DFT results

At the TASK level, N substituting for O, with F added, near the a-SiO2/a-InGaZnO4 interface (in the amorphous InGaZnO4, 1.3 Å away from interface 1) (remark: one site in one model; one charge is only metastable; the glass itself may hold the carrier; includes a wider rearrangement of the stack; an unsure charge correction; its depth differs with its charge; the same calculation in HSE06 missed its lab check) shows a thermodynamic charge-state transition energy (+6/+4) measured from the valence band top of amorphous InGaZnO4 of -0.19 eV.